Calculated properties

## C [Fd-3m], manganese on a lattice site, charge 0, spin 1/2, about D2d symmetry, nucleus: C with 3 C at 1.51 Å and 1 Mn at 1.76 Å, 1.76 Å from the atom with the most spin, mean of 4 alike
hybrid DFT (HSE06) results
principal ¹³C hyperfine coupling constant of smallest magnitude: -22.8 MHz
intermediate-magnitude principal value of the ¹³C hyperfine tensor: -23.5 MHz
¹³C hyperfine principal value Azz (largest in magnitude): -28.4 MHz
core-polarization contribution to the ¹³C isotropic hyperfine coupling constant: 6.85 MHz

## GaN(10-10) whose top Ga and N atoms carry one NH2 and one H respectively, after adsorbing 8.1 HF per nm², 0.99 nm² cell
r2SCAN+rVV10 results
valence band maximum of the slab's upper half relative to vacuum: -4.56 eV
LUMO energy of the top half of the slab with respect to the vacuum level: -1.64 eV

## Ruddlesden-Popper Sr5Ti4O13 with 2 Sn for Ti in 2 formula units, lowest arrangement found, stress-free, space group Aea2, the ideal Ruddlesden-Popper cell's axes a ≤ b
r2SCAN+rVV10 results
remark: not checked against measurements; functionals disagree on whether it's polar; its symmetry isn't settled; includes local shifts around the defects
site-averaged Ti polar displacement δa: 0.000 angstrom
site-averaged Ti polar displacement δb: 0.000 angstrom
average polar shift of Ti in the c direction: 0.008 angstrom
polarization estimated from nominal ionic charges: 0.0 μC/cm²

## HfZrO4 [Pc], F on O's site next to N on O's site, polar orthorhombic phase, Hf and Zr in alternate (001) planes, charge +1, spin 1/2, on the O site with 1 Hf and 2 Zr at a mean 2.11 Å and the O site with 2 Hf and 1 Zr at a mean 2.11 Å, about C1 symmetry, nucleus: Hf with 1 N at 2.11 Å and 6 O at 2.12 to 2.23 Å, 2.11 Å from the atom with the most spin
PBEsol on HSE06 geometries results
remark: this charge is never the stable one
net spin within the atom's Voronoi cell: -0.001 electrons

## Si(100)-(2×1), with one H on each dimer atom, surface Si atom (bonded to 3 Si, and to V of the adsorbate; level with the adsorbate-free surface's top heavy atom) beside the adsorbed product of the step Si-H* + VO(OiPr)3 → Si-VO(OiPr)2* + iPrOH, coverage 0.85 per nm²
r2SCAN ΔSCF on r2SCAN+rVV10 geometries results
remark: its lab check passed, but had no case like this; the product may have lower forms
EB(Si 2p3/2) (adsorbate-free surface E_vac = 0, calibrated to one experimental line): 103.69 eV
ΔBE(Si 2p3/2) vs. the substrate peak: -0.16 eV
Si 2p3/2 BE shift from the substrate line (initial-state part only): -0.18 eV
ΔBE_final(Si 2p3/2) vs. substrate peak: 0.02 eV

## Cu [Fm-3m], fluorine atoms randomly occupying copper lattice sites, 2.9 per 100 lattice sites, atoms at rest, averaged over directions
LDA + Kubo-Greenwood on PBEsol geometries results
remark: many defects may have changed form on relaxing
electrical resistivity in the T → 0 limit: 11.4 μΩ cm
specific residual resistivity of the defects ρ0/c: 4.0 μΩ cm per % of sites

## reaction 2 Al(CH3)3(g) + WO2Cl2(g) → W(s) + 2 AlCl(g) + 2 CO(g) + 3 H2(g) + 4 CH3(g)
optB88-vdW//rev-vdW-DF2 results
remark: this method missed its lab check, putting depositions too far uphill
electronic energy change of the reaction, ΔE: 12.82 eV
ΔG at 200 °C with each gas at 1 bar: 6.89 eV
ΔG at 300 °C with each gas at 1 bar: 5.86 eV
ΔG at 400 °C with each gas at 1 bar: 4.83 eV

## lone B ad-atom on Pd(111)
DFT-PBEsol results
remark: the same calculation in r2SCAN+rVV10 missed its lab check on barriers
Ed (hopping, easiest direction): 0.393 eV

## a-CaMgSi2O6, reaction Ca-O + NH3 → Ca-NH2 + H-O of one molecule with one Ca-O bond, at one 2.41 Å bond picked as typical, with the attacked Ca bonded to 7 O, and the leaving O to 1 Si and 3 Ca at angles of 98°, 101° and 161° to the bond
rev-vdW-DF2 on r2SCAN+rVV10 geometries results
remark: barely checked against measurements; a learned potential made the glass; other bonds change too; probably about 0.2 eV too low, to judge by coupled cluster on molecules; the search is unsure in glasses with a metal; the attacked bond doesn't fully break; includes a lasting rearrangement of the glass
transition-state energy relative to the gas-phase molecule and pristine glass: 1.49 eV

## Ru(C2O4)2(H2O)2²⁻ (aq), octahedral, singlet, ligand bound by 4 carboxyl O; ligand, in any protonation state: oxalate
ωB97M-V/SMD//B3LYP-D4 with no outer waters results
HOMO energy: -7.246 eV
E_LUMO (possibly a diffuse state): 0.797 eV
implicit solvation energy: -889.8 kJ mol⁻¹
dipole moment in the center-of-mass frame: 21.56 D

## aqueous [Cd(H2PO4)2(H2O)4], octahedral, singlet, ligand bound by 2 phosphoryl O, protonated at phosphoryl O ×4; ligand, in any protonation state: phosphate
B3LYP-D4/C-PCM with no outer waters results
bond distance d(O–H) for the H with the most positive atomic charge: 0.973 angstrom
vibrational zero-point energy: 459.1 kJ mol⁻¹
number of atoms directly bonded to the cadmium atom: 6

## β-Si3N4(0001) surface with 6.0 NH2/nm² and 6.0 NH/nm², reaction N-Ti(NH2)(NMe2)2* + NH3 → N-Ti(NH2)2(NMe2)* + HNMe2 (co-reactant's ligand exchange; following N-H* + Ti(NMe2)4 → N-Ti(NMe2)3* + HNMe2 and then N-Ti(NMe2)3* + NH3 → N-Ti(NH2)(NMe2)2* + HNMe2; the grafted Ti is bonded to one NH of the surface), 1.50 nm² cell
r2SCAN+rVV10 results
Ti–N interatomic distance for the new bond in the product structure: 1.92 angstrom